Computed values

Y-Bi compound Y4Bi3 (space group I-43d), antimony at the bismuth position (Sb_Bi), on 1 of 12 sublattice sites | r2SCAN | average DOS within approximately ±0.4 eV of the Fermi level: 0.925 states/eV per atom
InAl3P3As (space group R3m), neutral In-on-P antisite (next to 1 Al and 3 In), 32-atom cell | PBEsol (remark: doubtful) | cell spin magnetic moment: 0.183 μ_B | largest local magnetic moment (spin contribution): 0.019 μ_B
Mn-Co-Pt-Ni compound Mn3Co2Pt3Ni4 (space group P4mm), silver at the nickel position (Ag_Ni) (next to 4 Mn, 4 Ni and 4 Pt), 25% Ag-doped | AM05 | average DOS within approximately ±0.4 eV of the Fermi level: 1.109 states/eV per atom | spin polarization near E_F: -18.58 % | cell spin magnetic moment: 16.34 μ_B | largest local magnetic moment (spin contribution): 3.743 μ_B
Rb2Cd2SSe2 (space group C2/m) | PET-OMAD-S+D3(BJ) (machine-learned potential) | frequency of the lowest Γ-point optical mode (negative values denote imaginary frequencies): 32.69 cm⁻¹
MgRuAs (space group P-62m) | PBEsol | V/N: 15.4 Å³/atom
Cs3SbTe3 (space group R3m), germanium at the antimony position (Ge_Sb), on 1 of 4 sublattice sites | PBEsol | cell spin magnetic moment: 1 μ_B | largest local magnetic moment (spin contribution): 0.177 μ_B
LaCuGa (space group P-62m), (10-10) surface, 18.2 Å film | r2SCAN | work function: 2.73 eV
Ti-Co-Al compound TiCo7Al8 (space group Fd-3m), two widely spaced dopants | r2SCAN (remark: doubtful) | shortest Ti–Ti distance: 4.992 Å
Cr-Rh compound CrRh2, (010) slab, ~14 Å thick ({10-10} of the parent hexagonal lattice) | vdW-DF3-opt2 | work function: 5.29 eV
La-Y-Sn compound La2YSn (space group P4/mmm) | PBEsol | E_form: -0.50 eV per atom
ordered CdS0.75Se0.25 (space group Pmn21) | HSE06 | calculated direct gap E_g,dir: 1.995 eV
Ta-Nb compound Ta2Nb9 (space group C2/m), (001)-oriented surface, slab thickness = 12.4 Å | r2SCAN | average DOS within approximately ±0.2 eV of the Fermi level: 1.264 states/eV per atom
UV2O6 (uranium vanadium oxide) (space group P-31m) | LDA+U | largest local magnetic moment (spin contribution): 1.387 μ_B
Cd2GeAs4 (space group Pnma), antimony at the cadmium position (Sb_Cd), on 1 of 8 sublattice sites | r2SCAN+rVV10 (remark: doubtful) | ΔE_sub: 1.63 eV
TiWB2 (titanium tungsten boride) (space group Amm2), neutral missing boron atom (V_B) (site 1 of 2), 28-atom cell, μ_i = μ_i(pure element) | optB86b-vdW (remark: doubtful: it includes the strain energy of another functional's geometry) | defect formation energy: 2.98 eV
Ag3PSe4 (space group Pmn21), (100) surface, 15.7 Å film | HSE06 | E_vac − E_VBM: 5.90 eV